First-principles data

Q: What does r²SCAN+rVV10 give for free-standing Al2O3(001) (θ parent phase, C2/m, thickness of 7 cation layers) (indexed on a 11.8 × 2.9 × 5.6 Å cell, bare) (remark: not checked against measurements)?
A: The mean d(M–O_2c) on the lower-E_vac face is 1.71 Å, the average Bader charge QB of oxygen with 2 neighbouring cations at the face where the vacuum level is lower is -1.61 e, the mean d(M–O_3c) on the lower-E_vac face is 1.79 Å and the average Bader charge QB of oxygen with 3 neighbouring cations at the face where the vacuum level is lower is -1.68 e.

Task: estimate the r²SCAN+rVV10 result for a slab model of the orthorhombic Pca21 HfO2 (101) surface (free-standing, 8 cation layers) (polar axis c, 1×2 cell, with 1 × (OH⁻ added on the positive face and H⁺ added on the negative face) per 73 Å² cell) (remark: not checked against measurements).
Answer: mean d(M–O_2c) at the P⁺ surface 2.00 Å, average Bader charge on O atoms bonded to 2 cations at the positively polarized surface -1.27 e, mean d(M–O_3c) at the P⁺ surface 2.12 Å, average Bader charge on O atoms bonded to 3 cations at the positively polarized surface -1.32 e, average M–(μ_2-OH) bond length at the P+ surface 2.22 Å and mean Bader charge of μ_2-OH on the face at the positive end of the polarization -0.68 e